First-principles data

| Crystal | Space group | Functional | Result |
|---|---|---|---|
| potassium iridium platinum germanide (KIrPtGe₂) | #119 | r2SCAN | unscreened Drude plasma frequency ħω_p 3.02 eV; minimum unscreened plasma energy over polarizations 1.70 eV; lowest bulk plasmon energy 13.27 eV; solar absorptance of an opaque sample 56 %; daylight transmission at 10 nm thickness 28 %; width of the photon-energy range with hyperbolic dispersion 0.04 eV |
| intermetallic Ti₆VRh₅ | #71 | r2SCAN | unscreened Drude plasma frequency ħω_p 3.63 eV; minimum unscreened plasma energy over polarizations 2.75 eV; lowest bulk plasmon energy 10.58 eV; Q_LSP (−ε′/ε″) at 633 nm 0.34; solar absorptance of an opaque sample 38 %; daylight transmission at 10 nm thickness 23 % |
| Nb2WRh | P4/mmm | r2SCAN | unscreened Drude plasma frequency ħω_p 5.07 eV; minimum unscreened plasma energy over polarizations 4.98 eV; lowest bulk plasmon energy 22.70 eV; Q_LSP (−ε′/ε″) at 633 nm 0.28; solar absorptance of an opaque sample 34 %; daylight transmission at 10 nm thickness 12 % |
| intermetallic NbPd₆Zn | #123 | r2SCAN | unscreened Drude plasma frequency ħω_p 3.37 eV; minimum unscreened plasma energy over polarizations 2.46 eV; solar absorptance of an opaque sample 39 %; daylight transmission at 10 nm thickness 10 %; width of the photon-energy range with hyperbolic dispersion 0.00 eV; average interband ε₂ between 800 and 2500 nm 34 |
| zirconium nickel phosphide (Zr₆Ni₂₀P₁₃) | #174 | r2SCAN | unscreened Drude plasma frequency ħω_p 1.69 eV; minimum unscreened plasma energy over polarizations 1.17 eV; lowest bulk plasmon energy 20.65 eV; solar absorptance of an opaque sample 47 %; daylight transmission at 10 nm thickness 28 %; width of the photon-energy range with hyperbolic dispersion 0.00 eV |
| intermetallic La₂Cu₄Zn₃Ga | #115 | r2SCAN | unscreened Drude plasma frequency ħω_p 3.85 eV; minimum unscreened plasma energy over polarizations 3.15 eV; lowest bulk plasmon energy 12.33 eV; Q_LSP (−ε′/ε″) at 633 nm 0.82; solar absorptance of an opaque sample 31 %; daylight transmission at 10 nm thickness 31 % |
| intermetallic V₂Ni₉Ag | #123 | r2SCAN | unscreened Drude plasma frequency ħω_p 2.54 eV; minimum unscreened plasma energy over polarizations 1.52 eV; lowest bulk plasmon energy 10.71 eV; Q_LSP (−ε′/ε″) at 633 nm 0.28; solar absorptance of an opaque sample 30 %; daylight transmission at 10 nm thickness 10 % |
| hafnium manganese boride (HfMn₂B₂) | #139 | r2SCAN | unscreened Drude plasma frequency ħω_p 2.36 eV; minimum unscreened plasma energy over polarizations 2.18 eV; lowest bulk plasmon energy 20.29 eV; solar absorptance of an opaque sample 46 %; daylight transmission at 10 nm thickness 16 %; width of the photon-energy range with hyperbolic dispersion 0.00 eV |
| intermetallic SrMg₂Ir₂ | #139 | r2SCAN | unscreened Drude plasma frequency ħω_p 1.58 eV; minimum unscreened plasma energy over polarizations 1.06 eV; lowest bulk plasmon energy 9.48 eV; solar absorptance of an opaque sample 46 %; daylight transmission at 10 nm thickness 18 %; width of the photon-energy range with hyperbolic dispersion 0.00 eV |
| calcium lanthanum yttrium sulfide (CaLa₂YS₄) | #10 | r2SCAN | unscreened Drude plasma frequency ħω_p 4.31 eV; minimum unscreened plasma energy over polarizations 4.07 eV; lowest bulk plasmon energy 11.82 eV; Q_LSP (−ε′/ε″) at 633 nm 0.60; solar absorptance of an opaque sample 42 %; daylight transmission at 10 nm thickness 75 % |
| calcium yttrium tin oxide (Ca₂YSnO) | #123 | r2SCAN | unscreened Drude plasma frequency ħω_p 3.19 eV; minimum unscreened plasma energy over polarizations 3.13 eV; lowest bulk plasmon energy 8.66 eV; solar absorptance of an opaque sample 61 %; daylight transmission at 10 nm thickness 47 %; width of the photon-energy range with hyperbolic dispersion 0.00 eV |
| intermetallic Hf₆AlSn | #123 | r2SCAN | unscreened Drude plasma frequency ħω_p 3.03 eV; minimum unscreened plasma energy over polarizations 2.61 eV; lowest bulk plasmon energy 16.90 eV; Q_LSP (−ε′/ε″) at 633 nm 0.15; solar absorptance of an opaque sample 39 %; daylight transmission at 10 nm thickness 23 % |
| Fe2RhGa | F-43m | r2SCAN | unscreened Drude plasma frequency ħω_p 5.37 eV; lowest bulk plasmon energy 6.89 eV; Q_LSP (−ε′/ε″) at 633 nm 0.29; solar absorptance of an opaque sample 41 %; daylight transmission at 10 nm thickness 23 %; average interband ε₂ between 800 and 2500 nm 21 |
| CaScTe2 | R-3m | r²SCAN+rVV10 | unscreened Drude plasma frequency ħω_p 3.57 eV; minimum unscreened plasma energy over polarizations 2.84 eV; lowest bulk plasmon energy 15.64 eV; solar absorptance of an opaque sample 68 %; daylight transmission at 10 nm thickness 75 %; width of the photon-energy range with hyperbolic dispersion 0.24 eV |
| potassium barium silver telluride (KBaAg₂Te₄) | #107 | r²SCAN+rVV10 | unscreened Drude plasma frequency ħω_p 4.46 eV; minimum unscreened plasma energy over polarizations 0.12 eV; lowest bulk plasmon energy 2.11 eV; width of the transparency window above the plasmon 0.09 eV; solar absorptance of an opaque sample 51 %; daylight transmission at 10 nm thickness 87 % |
| intermetallic YCo₂Zn₅ | #71 | r2SCAN | unscreened Drude plasma frequency ħω_p 3.73 eV; minimum unscreened plasma energy over polarizations 3.15 eV; lowest bulk plasmon energy 13.29 eV; Q_LSP (−ε′/ε″) at 633 nm 0.61; solar absorptance of an opaque sample 34 %; daylight transmission at 10 nm thickness 22 % |
| FeIr3Al2 | P4/mmm | r2SCAN | unscreened Drude plasma frequency ħω_p 4.28 eV; minimum unscreened plasma energy over polarizations 3.07 eV; lowest bulk plasmon energy 20.93 eV; solar absorptance of an opaque sample 48 %; daylight transmission at 10 nm thickness 24 %; width of the photon-energy range with hyperbolic dispersion 0.00 eV |
| Ta₃SiN | #63 | r2SCAN | unscreened Drude plasma frequency ħω_p 3.89 eV; minimum unscreened plasma energy over polarizations 2.56 eV; lowest bulk plasmon energy 21.71 eV; Q_LSP (−ε′/ε″) at 633 nm 0.05; solar absorptance of an opaque sample 39 %; daylight transmission at 10 nm thickness 22 % |
| TiMoB4 | Immm | r2SCAN | unscreened Drude plasma frequency ħω_p 6.34 eV; minimum unscreened plasma energy over polarizations 5.62 eV; lowest bulk plasmon energy 23.69 eV; Q_LSP (−ε′/ε″) at 633 nm 0.72; solar absorptance of an opaque sample 31 %; daylight transmission at 10 nm thickness 25 % |
| intermetallic BaHfBi₂ | #166 | r²SCAN+rVV10 | unscreened Drude plasma frequency ħω_p 2.18 eV; minimum unscreened plasma energy over polarizations 1.92 eV; lowest bulk plasmon energy 10.56 eV; solar absorptance of an opaque sample 56 %; daylight transmission at 10 nm thickness 39 %; width of the photon-energy range with hyperbolic dispersion 0.00 eV |
| MgCuSi₂As₄ | #82 | r2SCAN | unscreened Drude plasma frequency ħω_p 2.54 eV; lowest bulk plasmon energy 16.72 eV; solar absorptance of an opaque sample 67 %; daylight transmission at 10 nm thickness 60 %; width of the photon-energy range with hyperbolic dispersion 0.00 eV; average interband ε₂ between 800 and 2500 nm 7.4 |
| intermetallic TiPd₆Ag | #123 | r2SCAN | unscreened Drude plasma frequency ħω_p 4.69 eV; minimum unscreened plasma energy over polarizations 3.98 eV; lowest bulk plasmon energy 8.33 eV; Q_LSP (−ε′/ε″) at 633 nm 0.19; solar absorptance of an opaque sample 35 %; daylight transmission at 10 nm thickness 13 % |
| intermetallic Mg₈In₂Ga | #12 | r2SCAN | unscreened Drude plasma frequency ħω_p 6.87 eV; lowest bulk plasmon energy 11.58 eV; Q_LSP (−ε′/ε″) at 633 nm 2.0; solar absorptance of an opaque sample 14 %; daylight transmission at 10 nm thickness 17 %; width of the photon-energy range with hyperbolic dispersion 0.00 eV |
| intermetallic BaAlBi₂ | #129 | r²SCAN+rVV10 | unscreened Drude plasma frequency ħω_p 4.09 eV; minimum unscreened plasma energy over polarizations 1.80 eV; lowest bulk plasmon energy 11.23 eV; solar absorptance of an opaque sample 52 %; daylight transmission at 10 nm thickness 37 %; width of the photon-energy range with hyperbolic dispersion 0.50 eV |
| lanthanum yttrium boride (LaYB₁₂) | #123 | r2SCAN | unscreened Drude plasma frequency ħω_p 5.79 eV; minimum unscreened plasma energy over polarizations 5.62 eV; lowest bulk plasmon energy 1.83 eV; width of the transparency window above the plasmon 0.18 eV; solar absorptance of an opaque sample 44 %; daylight transmission at 10 nm thickness 74 % |
| intermetallic Ca₄RhIr | #15 | r2SCAN | unscreened Drude plasma frequency ħω_p 2.66 eV; minimum unscreened plasma energy over polarizations 2.20 eV; lowest bulk plasmon energy 8.88 eV; Q_LSP (−ε′/ε″) at 633 nm 0.13; solar absorptance of an opaque sample 48 %; daylight transmission at 10 nm thickness 36 % |
| intermetallic BaCa₂Ag₉ | #166 | r2SCAN | unscreened Drude plasma frequency ħω_p 3.92 eV; minimum unscreened plasma energy over polarizations 3.59 eV; lowest bulk plasmon energy 8.09 eV; Q_LSP (−ε′/ε″) at 633 nm 2.2; solar absorptance of an opaque sample 22 %; daylight transmission at 10 nm thickness 51 % |
| CaMgIn5 | P4/mmm | r2SCAN | unscreened Drude plasma frequency ħω_p 6.16 eV; minimum unscreened plasma energy over polarizations 5.91 eV; lowest bulk plasmon energy 11.24 eV; Q_LSP (−ε′/ε″) at 633 nm 1.5; solar absorptance of an opaque sample 19 %; daylight transmission at 10 nm thickness 24 % |
| intermetallic VFe₂Rh | #123 | r2SCAN | unscreened Drude plasma frequency ħω_p 4.77 eV; lowest bulk plasmon energy 11.09 eV; solar absorptance of an opaque sample 38 %; daylight transmission at 10 nm thickness 9 %; width of the photon-energy range with hyperbolic dispersion 0.00 eV; average interband ε₂ between 800 and 2500 nm 28 |
| Ca4TlPbN2 | Amm2 | r2SCAN | unscreened Drude plasma frequency ħω_p 3.53 eV; minimum unscreened plasma energy over polarizations 0.34 eV; lowest bulk plasmon energy 10.70 eV; solar absorptance of an opaque sample 49 %; daylight transmission at 10 nm thickness 42 %; width of the photon-energy range with hyperbolic dispersion 1.99 eV |
| intermetallic Ti₂PtAu | #123 | r2SCAN | unscreened Drude plasma frequency ħω_p 5.29 eV; minimum unscreened plasma energy over polarizations 4.99 eV; lowest bulk plasmon energy 12.14 eV; Q_LSP (−ε′/ε″) at 633 nm 0.23; solar absorptance of an opaque sample 40 %; daylight transmission at 10 nm thickness 27 % |
| La₄Bi₂AsSe | #10 | r²SCAN+rVV10 | unscreened Drude plasma frequency ħω_p 3.00 eV; minimum unscreened plasma energy over polarizations 2.95 eV; lowest bulk plasmon energy 0.83 eV; width of the transparency window above the plasmon 0.14 eV; solar absorptance of an opaque sample 65 %; daylight transmission at 10 nm thickness 44 % |